crystal & space group & functional & result \\
\hline
SrAg3F6 & Cmmm & r²SCAN & electric field gradient Vzz at Sr 3.82 ×10²¹ V/m²; EFG asymmetry parameter η at the Sr site 0.77; modulus of the strontium nuclear quadrupole coupling e²Qq/h 28.1 MHz; highest-frequency Sr NQR line 4.46 MHz \\
Hf3Zr3GeSb2 & P-62m & r²SCAN & electric field gradient Vzz at Hf -13.6 ×10²¹ V/m²; EFG asymmetry parameter η at the Hf site 0.95; modulus of the hafnium nuclear quadrupole coupling e²Qq/h 1105 MHz; highest-frequency Hf NQR line 214 MHz; electric field gradient Vzz at Zr 0.91 ×10²¹ V/m²; EFG asymmetry parameter η at the Zr site 0.07 \\
NaPd3Sn2 & P6mm & r²SCAN & electric field gradient Vzz at Na 1.21 ×10²¹ V/m²; EFG asymmetry parameter η at the Na site 0.00; modulus of the sodium nuclear quadrupole coupling e²Qq/h 3.04 MHz; highest-frequency Na NQR line 1.52 MHz; electric field gradient Vzz at Pd -4.28 ×10²¹ V/m²; EFG asymmetry parameter η at the Pd site 0.12 \\
LaMgIr4 & F-43m & r²SCAN & electric field gradient Vzz at La 0.00 ×10²¹ V/m²; electric field gradient Vzz at Mg 0.00 ×10²¹ V/m² \\
La2Pd3Al2 & Cmcm & r²SCAN & electric field gradient Vzz at Al -0.91 ×10²¹ V/m²; EFG asymmetry parameter η at the Al site 0.70; modulus of the aluminum nuclear quadrupole coupling e²Qq/h 3.22 MHz; highest-frequency Al NQR line 0.895 MHz \\
Y3ScC2 & C2/m & r2SCAN+rVV10 & electric field gradient Vzz at Sc 1.36 ×10²¹ V/m²; EFG asymmetry parameter η at the Sc site 0.13; modulus of the scandium nuclear quadrupole coupling e²Qq/h 7.24 MHz; highest-frequency Sc NQR line 1.55 MHz \\
TiPdCu4 & F-43m & r²SCAN & electric field gradient Vzz at Ti 0.00 ×10²¹ V/m²; electric field gradient Vzz at Pd 0.00 ×10²¹ V/m²; electric field gradient Vzz at Cu -2.73 ×10²¹ V/m²; EFG asymmetry parameter η at the Cu site 0.00; modulus of the copper nuclear quadrupole coupling e²Qq/h 14.5 MHz; highest-frequency Cu NQR line 7.27 MHz \\
MgCr3Pd12 & P4/mmm & r²SCAN & electric field gradient Vzz at Mg 0.08 ×10²¹ V/m²; EFG asymmetry parameter η at the Mg site 0.00; modulus of the magnesium nuclear quadrupole coupling e²Qq/h 0.374 MHz; highest-frequency Mg NQR line 0.112 MHz \\